Simulation summary

Crystal	Symmetry	System	Functional	Remark	Result
C8H4Cr2S8P2	Cmce	-	rVV10	-	polycrystalline shear modulus in the Voigt-Reuss-Hill approximation 2.38 GPa; Hill Young's modulus E_H 6.43 GPa; Poisson's ratio (Voigt–Reuss–Hill average) 0.350
LaPd6As	P4/mmm	-	MACE-MPA-0 (machine-learned potential)	-	polycrystalline shear modulus in the Voigt-Reuss-Hill approximation 30.45 GPa; Hill Young's modulus E_H 84.80 GPa; C11 162.5 GPa; C12 108.5 GPa; C13 118.9 GPa; C33 166.6 GPa
Mn3Au11	C2/m	-	SevenNet-l3i5 (machine-learned potential)	-	polycrystalline shear modulus in the Voigt-Reuss-Hill approximation 11.33 GPa; Hill Young's modulus E_H 32.50 GPa; Poisson's ratio (Voigt–Reuss–Hill average) 0.434; longitudinal sound velocity v_l (polycrystalline) 2.465 km/s; isotropic aggregate V_S 0.839 km/s; elastic Debye temperature θ_D 110.1 K
Nb2Co4Pt3	P-3m1	-	DFT (r2SCAN)	doubtful: the cell is unstable against strain in DFT	polycrystalline shear modulus in the Voigt-Reuss-Hill approximation 57.66 GPa; Hill Young's modulus E_H 158.9 GPa; C11 369.5 GPa; C12 162.5 GPa; C13 118.0 GPa; C33 421.4 GPa
In4Al2Sb3As3	P-4m2	-	DFT (r2SCAN)	-	polycrystalline shear modulus in the Voigt-Reuss-Hill approximation 28.53 GPa; Hill Young's modulus E_H 72.84 GPa; C11 98.48 GPa; C12 23.66 GPa; C13 41.13 GPa
IrCoSi	P4/nmm	-	MACE-MPA-0 (machine-learned potential)	-	polycrystalline shear modulus in the Voigt-Reuss-Hill approximation 82.17 GPa; Hill Young's modulus E_H 220.8 GPa; C11 306.9 GPa; C12 221.2 GPa; C13 165.0 GPa; C33 407.8 GPa
BaPbBr	R-3m	-	rev-vdW-DF2	-	polycrystalline shear modulus in the Voigt-Reuss-Hill approximation 11.71 GPa; Hill Young's modulus E_H 30.89 GPa; C11 45.36 GPa; C12 26.87 GPa; C13 21.25 GPa; C33 32.81 GPa
ZnSb2Te	R3m	-	PET-OMAD-S+D3(BJ) (machine-learned potential)	-	polycrystalline shear modulus in the Voigt-Reuss-Hill approximation 22.43 GPa; Hill Young's modulus E_H 57.30 GPa; C11 69.89 GPa; C12 31.28 GPa; C13 25.71 GPa; C33 81.56 GPa
Re3Pt12Ni	P4/mmm	-	PET-OMat-S (machine-learned potential)	-	polycrystalline shear modulus in the Voigt-Reuss-Hill approximation 84.31 GPa; Hill Young's modulus E_H 227.2 GPa; C11 327.6 GPa; C12 203.6 GPa; C13 208.0 GPa; C33 335.6 GPa
SrPd3Au2	P6/mmm	-	PET-OMat-S (machine-learned potential)	-	polycrystalline shear modulus in the Voigt-Reuss-Hill approximation 41.64 GPa; Hill Young's modulus E_H 109.6 GPa; C11 140.4 GPa; C12 64.44 GPa; C13 75.13 GPa; C33 201.4 GPa
hexagonal LiO	P63/mmc	started as P63/mmc	DFT-PBEsol	-	polycrystalline shear modulus in the Voigt-Reuss-Hill approximation 53.78 GPa; Hill Young's modulus E_H 131.4 GPa; C11 174.1 GPa; C12 59.96 GPa; C13 15.30 GPa
GeCO4	I-4	-	DFT (r2SCAN)	-	polycrystalline shear modulus in the Voigt-Reuss-Hill approximation 40.44 GPa; Hill Young's modulus E_H 100.7 GPa; C11 123.4 GPa; C12 7.63 GPa; C13 58.36 GPa
Cd4SSe2Te	I-42m	-	PET-OMat-S (machine-learned potential)	-	polycrystalline shear modulus in the Voigt-Reuss-Hill approximation 14.91 GPa; Hill Young's modulus E_H 40.20 GPa; C11 55.80 GPa; C12 38.50 GPa; C13 38.41 GPa; C33 55.19 GPa
Pd2NiSn4	C2/m	-	MACE-MPA-0 (machine-learned potential)	-	polycrystalline shear modulus in the Voigt-Reuss-Hill approximation 22.58 GPa; Hill Young's modulus E_H 61.31 GPa; Poisson's ratio (Voigt–Reuss–Hill average) 0.358; longitudinal sound velocity v_l (polycrystalline) 3.462 km/s; isotropic aggregate V_S 1.629 km/s; elastic Debye temperature θ_D 198.5 K
C4Cl3CoO4Pb	R3	-	PET-OMAD-S+D3(BJ) (machine-learned potential)	-	polycrystalline shear modulus in the Voigt-Reuss-Hill approximation 3.34 GPa; Hill Young's modulus E_H 8.73 GPa; C11 13.97 GPa; C12 6.87 GPa; C13 2.67 GPa; C33 15.42 GPa
Au8Zn2Ga	C2/m	-	MACE-MPA-0 (machine-learned potential)	-	polycrystalline shear modulus in the Voigt-Reuss-Hill approximation 14.09 GPa; Hill Young's modulus E_H 40.43 GPa; Poisson's ratio (Voigt–Reuss–Hill average) 0.435; longitudinal sound velocity v_l (polycrystalline) 2.824 km/s; isotropic aggregate V_S 0.958 km/s; elastic Debye temperature θ_D 125.0 K
V3Co2Ga3	P-62m	-	PET-OMat-S (machine-learned potential)	-	polycrystalline shear modulus in the Voigt-Reuss-Hill approximation 75.46 GPa; Hill Young's modulus E_H 196.1 GPa; C11 254.8 GPa; C12 112.8 GPa; C13 122.0 GPa; C33 243.5 GPa
CaCuAs	P-6m2	-	PET-OMAD-S (machine-learned potential)	-	polycrystalline shear modulus in the Voigt-Reuss-Hill approximation 39.44 GPa; Hill Young's modulus E_H 98.60 GPa; C11 159.0 GPa; C12 53.40 GPa; C13 26.60 GPa; C33 91.13 GPa
WCr2PtN	P4/mmm	-	MACE-MPA-0 (machine-learned potential)	-	polycrystalline shear modulus in the Voigt-Reuss-Hill approximation 127.0 GPa; Hill Young's modulus E_H 326.0 GPa; Poisson's ratio (Voigt–Reuss–Hill average) 0.283; longitudinal sound velocity v_l (polycrystalline) 5.589 km/s; isotropic aggregate V_S 3.075 km/s; elastic Debye temperature θ_D 442.2 K
HfRh6Au2	Immm	-	PET-MAD-S 1.6 (machine-learned potential)	-	polycrystalline shear modulus in the Voigt-Reuss-Hill approximation 85.62 GPa; Hill Young's modulus E_H 225.5 GPa; Poisson's ratio (Voigt–Reuss–Hill average) 0.317; longitudinal sound velocity v_l (polycrystalline) 4.684 km/s; isotropic aggregate V_S 2.426 km/s; elastic Debye temperature θ_D 327.2 K
Lu3O4At	P4/mmm	-	DFT-PBEsol	-	polycrystalline shear modulus in the Voigt-Reuss-Hill approximation 33.37 GPa; Hill Young's modulus E_H 87.17 GPa; C11 200.6 GPa; C12 74.54 GPa; C13 26.21 GPa
In4GaAs3P2	Imm2	-	MACE-MPA-0 (machine-learned potential)	-	polycrystalline shear modulus in the Voigt-Reuss-Hill approximation 30.37 GPa; Hill Young's modulus E_H 79.73 GPa; Poisson's ratio (Voigt–Reuss–Hill average) 0.313; longitudinal sound velocity v_l (polycrystalline) 4.218 km/s; isotropic aggregate V_S 2.201 km/s; elastic Debye temperature θ_D 263.2 K
BiNbO4	P2/c	-	MACE-MPA-0 (machine-learned potential)	-	polycrystalline shear modulus in the Voigt-Reuss-Hill approximation 48.06 GPa; Hill Young's modulus E_H 126.6 GPa; Poisson's ratio (Voigt–Reuss–Hill average) 0.317; longitudinal sound velocity v_l (polycrystalline) 4.915 km/s; isotropic aggregate V_S 2.543 km/s; elastic Debye temperature θ_D 354.9 K
Fe3PtNi2	P3m1	-	SevenNet-l3i5 (machine-learned potential)	-	polycrystalline shear modulus in the Voigt-Reuss-Hill approximation 61.98 GPa; Hill Young's modulus E_H 168.8 GPa; C11 324.2 GPa; C12 204.2 GPa; C13 103.2 GPa; C33 367.7 GPa
B2Al2NP3	P3m1	-	SevenNet-0 (machine-learned potential)	-	polycrystalline shear modulus in the Voigt-Reuss-Hill approximation 38.02 GPa; Hill Young's modulus E_H 101.7 GPa; C11 136.8 GPa; C12 62.28 GPa; C13 89.00 GPa; C33 231.7 GPa
cubic double perovskite Pb2CoWO6	-	-	PET-OMat-S (machine-learned potential)	-	polycrystalline shear modulus in the Voigt-Reuss-Hill approximation 47.84 GPa; Hill Young's modulus E_H 128.7 GPa; C11 183.7 GPa; C12 116.2 GPa; C44 60.41 GPa; Poisson's ratio (Voigt–Reuss–Hill average) 0.345
Ti6Sn2As	P-62m	-	PET-MAD-S 1.6 (machine-learned potential)	-	polycrystalline shear modulus in the Voigt-Reuss-Hill approximation 38.54 GPa; Hill Young's modulus E_H 103.9 GPa; C11 174.0 GPa; C12 77.71 GPa; C13 105.0 GPa; C33 116.6 GPa
Li2HgSiSe4	Ama2	-	DFT-PBEsol	-	polycrystalline shear modulus in the Voigt-Reuss-Hill approximation 13.54 GPa; Hill Young's modulus E_H 36.01 GPa; highest zone-center phonon frequency of the computed cell 461.2 1/cm; energy relative to the I-42m ordering 2.699 meV/atom; Poisson's ratio (Voigt–Reuss–Hill average) 0.330; longitudinal sound velocity v_l (polycrystalline) 3.317 km/s
Sr2AgO2I	R-3m	-	DFT-PBEsol	-	polycrystalline shear modulus in the Voigt-Reuss-Hill approximation 18.34 GPa; Hill Young's modulus E_H 48.99 GPa; C11 80.57 GPa; C12 39.84 GPa; C13 30.92 GPa
TiZnSn	P63/mmc	in the unit cell of TiZnAl	MACE-MPA-0 (machine-learned potential)	-	polycrystalline shear modulus in the Voigt-Reuss-Hill approximation 85.66 GPa; Hill Young's modulus E_H 223.4 GPa; C11 317.3 GPa; C12 160.6 GPa; C13 145.7 GPa; C33 215.0 GPa
CdHg3S4	P-43m	-	BLYP	-	polycrystalline shear modulus in the Voigt-Reuss-Hill approximation 15.60 GPa; Hill Young's modulus E_H 41.65 GPa; C11 53.55 GPa; C12 36.37 GPa; C44 23.24 GPa; Poisson's ratio (Voigt–Reuss–Hill average) 0.335
Hf4Ir3Au	Pm	-	SevenNet-l3i5 (machine-learned potential)	-	polycrystalline shear modulus in the Voigt-Reuss-Hill approximation 21.15 GPa; Hill Young's modulus E_H 60.30 GPa; Poisson's ratio (Voigt–Reuss–Hill average) 0.425; longitudinal sound velocity v_l (polycrystalline) 3.131 km/s; isotropic aggregate V_S 1.127 km/s; elastic Debye temperature θ_D 144.0 K